Within rev-vdW-DF2, Al(C₂H₅)₂(C5H7O2) at the Al/Rh-terminated RhAl (110) surface (acac: acetylacetonate) (remark: this method missed its lab check) is found to have an adsorption energy E_ads (negative = bound) of -1.66 eV and a formation energy taking Al(s), CH₄(g), H₂O(g) and H₂(g) as the reference states of 4.57 eV. Within r2SCAN+rVV10, a tetragonal P4mm PbTiO₃(001) slab between two Rh-terminated RhAl(001) contacts held at the same potential (16 cation planes thick, ending in TiO2 below and PbO above, CsCl-type RhAl strained to fit the film, abrupt single-domain model, polarized away from the top interface, at the interface that the polarization points toward) (remark: not checked against measurements; the electrode is strained by up to 7.8%) is found to have a N_contacts/A for O(film)–Rh(electrode) of 13.3 per nm², a minimum O(film)–Rh(electrode) interatomic distance d_min of 2.15 Å, a mean interfacial bond length between film O and electrode Rh of 2.15 Å, a N_contacts/A for Ti(film)–Rh(electrode) of 26.6 per nm², a minimum Ti(film)–Rh(electrode) interatomic distance d_min of 2.72 Å and a mean interfacial bond length between film Ti and electrode Rh of 2.73 Å. Al-substituted polar orthorhombic Hf₀.₅Zr₀.₅O₂ with Al on 6.25% of cation sites and 1.56% of the O sites vacant to compensate it (epitaxially strained to the (111) plane of the polar phase at +3% biaxial strain, in its own lowest-energy orientation, single Hf₁₅Zr₁₅Al₂O₆₃ SQS) was studied in r2SCAN+rVV10 (remark: not checked against measurements; the best-oriented polar phase is strongly distorted), where its shortest pseudocubic lattice parameter equals 5.080 Å, its intermediate pseudocubic lattice parameter equals 5.124 Å and its max(a_pc, b_pc, c_pc) equals 5.245 Å. Phosphorus incorporated on the oxygen sublattice in ZnGaInO₄ (P2/m, monoclinic) (Ga and Zn ordered in rows, charge +2, spin 1/2, on the O site with 2 Ga and 2 Zn at a mean 2.03 Å, about C1 symmetry, nucleus: O with 1 P at 1.61 Å and 1 In at 2.20 Å, 1.61 Å from the atom with the most spin) was studied in HSE06 (remark: this charge is never the stable one), where its smallest-magnitude principal value of the ¹⁷O hyperfine tensor equals -2.88 MHz, its ¹⁷O principal hyperfine coupling constant (middle by magnitude) equals -3.29 MHz, its largest-magnitude principal value of the ¹⁷O hyperfine tensor equals -61.2 MHz and its core correction A_1c to the ¹⁷O Fermi-contact hyperfine coupling equals 15.8 MHz. Within PBEsol + non-self-consistent spin-orbit coupling on rescaled r2SCAN geometries, a free-standing 1.12 nm thick (110) film of W (Im-3m) (5 atomic layers, 300 K, current along [001]) (remark: not checked against measurements) is found to have a G_ball/W (ΔE_F = -0.2 eV) of 14.6 G₀/nm, a G_ball/W (ΔE_F = -0.1 eV) of 14.9 G₀/nm, a G_ball/W (ΔE_F = +0.1 eV) of 17.7 G₀/nm and a G_ball/W (ΔE_F = +0.2 eV) of 18.4 G₀/nm. Within ωB97M-V//ωB97X-D3(BJ), the gas-phase oxidative addition Rh(C2H4)(acac) + CH3CH2I → Rh(C2H4)(C2H5)(acac)I (acac: acetylacetonate) is found to have an Eckart tunneling correction factor for the highest transition state at 100 °C of 1, an Eckart tunneling correction factor for the highest transition state at 200 °C of 1, an Eckart tunneling correction factor for the highest transition state at 300 °C of 1 and an Eckart tunneling correction factor for the highest transition state at 400 °C of 1. Within HSE06, Sn substituting for B in free-standing single-layer h-BN (remark: such sites, shapes and spins missed their lab check) is found to have a net magnetic moment from spin at q = -1 of 0.0 μ_B, a separation between the Sn atom and its closest neighbour, N, for q = -1 of 2.10 Å and a q_Bader(Sn), charge state -1 of 1.17 e. Within r²SCAN, decohesion between adjacent (110) planes in LiF (Fm3̄m, cubic) (cleaved between atomic layers 1.41 Å apart, each surface terminated by both Li and F) is found to have a normal traction T_n at rigid opening δ = 1.05 Å of 11.2 GPa, a normal traction T_n at rigid opening δ = 1.4 Å of 7.26 GPa, a normal traction T_n at rigid opening δ = 1.9 Å of 3.85 GPa, a normal traction T_n at rigid opening δ = 2.6 Å of 1.09 GPa and a normal traction T_n at rigid opening δ = 3.6 Å of 0.48 GPa.